[PBEsol on r2SCAN geometries] Zn on Ru's site in amorphous Ru50Ta50, mean over sites (remark: not checked against measurements; a learned potential made the glass; only 2 sites gave a value; sites were chosen for an easy hop of the host's atom): binding energy to a neighboring Ru vacancy (positive = attractive) = -0.12 eV, vacancy exchange barrier with a neighboring Ru vacancy = 0.49 eV